First-principles data

When the second transition state in the aqueous oxidation of the Si-P bond of SiH2(OH)-PH2 (a cluster model of phosphorus-doped silicon) by H2O2 with HCl (3 further explicit waters, etchant at 1 mol/L, its parts already together, multistep oxidation; at this point: P-O forms, Si-P breaks, O-O breaks and H transfer) is calculated with B3LYP-D4/C-PCM, the internuclear distance of the scissile Si–P bond to the leaving group is 2.383 Å and the magnitude of the unstable-mode frequency is 415 1/cm. We ran r2SCAN+rVV10 + harmonic transition-state theory on rescaled rev-vdW-DF2 geometries and vibrations on inward diffusion of H at the Al-terminated Al3Ti(110) surface (the most weakly bound atom of an adsorbed layer of 10.0 H atoms/nm² (7 per cell), with the others left on the surface, from its most stable site on the surface to that up to 2.15 Å deep, no tunneling) (remark: not checked against measurements) and found that its log₁₀(k/s⁻¹) at 200 °C is 7.8, its log₁₀(k/s⁻¹) at 300 °C is 8.7 and its log₁₀(k/s⁻¹) at 400 °C is 9.3. When a single Na adatom on Al(100) is calculated with transition-state theory on PBEsol with r2SCAN+rVV10's prefactor (remark: the same calculation in r2SCAN+rVV10 missed its lab check on barriers; only a scale, as the barrier is under 3 kT), the adatom hop rate per path along the easy diffusion direction at 250 °C is 1.2e+11 s⁻¹ and the adatom hop rate per path along the easy diffusion direction at 400 °C is 2.3e+11 s⁻¹. When a Si atom (in C7H18NSi, which has no bond to the surface; bonded to N and 3 C) of reacted trimethyl(pyrrolidino)silane (turned into C7H18NSi (with H from the slab, with no bond to the surface)) on hydroxylated anatase TiO2 (001) facet with 4.7 singly coordinated OH groups per nm² (coverage = 0.78/nm2) is calculated with HSE06 ΔSCF on r2SCAN+rVV10 geometries (remark: not checked against measurements; the real surface's full reconstruction is left out; other products may be lower), the core-level Si 2p3/2 binding-energy shift (relative to Si bonded to N and 3 C in gaseous SiMe3(NC4H8)) is 1.65 eV. When an O atom (bonded to 1 Ga and 2 Zn; 2.97 Å from the defect) at an O vacancy holding two H (charge +2; as one H on metal and a hydroxyl; the missing O was bonded to 4 Zn; nearest metals Zn at 1.8 Å, Zn at 2.1 Å, Zn at 2.7 Å, Zn at 2.9 Å and Ga at 3.5 Å) in In-Ga-Zn oxide (amorphous, 1:3:6 metal atomic ratio) is calculated with HSE06 on r2SCAN geometries (remark: such values missed their lab check; a learned potential made the glass), the NQCC C_Q for ¹⁷O is 4.16 MHz. We ran RPBE//r2SCAN+rVV10 on the reaction F* + H* → HF(g) (recombinative desorption) at an adatom and the nearest rest atom (Si-F and Si-H) on otherwise clean Si(111)-2×2 with adatoms (1.54 nm² cell) (remark: not checked against measurements) and found that its net reaction energy to the desorbed, separated products is 2.48 eV, its energy of reaction to the adsorbed products (desorption not included) is 2.27 eV and its E_des (product) is 0.22 eV. When a substitutional Mg impurity at the Ba site in rhombohedral BaTiO3 [R3m] is calculated with DD-RSH-CAM (remark: the carriers may be the host's own; a charge may not be stable; a further charge may be stable), the most positive stable charge state is 2 e. We ran PBE0-D3(BJ)//ωB97X-D3(BJ) on the product complex for Si(OCH3)3(CH2CH2CH3) + SiCl(OSiH3)3 → SiCl(OCH3)2(CH2CH2CH3) + Si(OCH3)(OSiH3)3 in the gas phase (singlet; second reactant: a molecular model of a chloride; surface modeled: silica) (remark: not checked against measurements) and found that its ΔH_298 with respect to the isolated reactants is -45.9 kJ/mol.